Simulation summary

With r2SCAN, we obtain for Cl substituting for W at the tetragonal WSi₂(110)/N-terminated TiN(111) coincidence interface (minimum-energy site, areal solute density 1/0.71 nm⁻², commensurate 4:9 surface cells, θ = 0.2°, ε(TiN) = 1.2%, 0.4%) (remark: an idealized interface, with no sites tried inside the TiN) a minimum Cl-Si distance from the solute of 2.13 angstrom, a minimum Cl-W distance from the solute of 2.44 angstrom, a minimum Cl-N distance from the solute of 2.55 angstrom, a minimum Cl-Ti distance from the solute of 2.79 angstrom, a net Bader charge of the Cl solute of -0.78 e and a Voronoi cell volume of the Cl solute of 16.3 Å^3.